First-principles data

Crystal & Space group & Functional & Result \\
\hline
ordered Ga₁.₅Al₀.₅AsBi & Cmm2, No. 35 & PBEsol & atomic volume 27 Å³/atom \\
NiCo₂Si₂ & P3m1, No. 156 & HSE03 & theoretical VBM–CBM gap 0.0 eV \\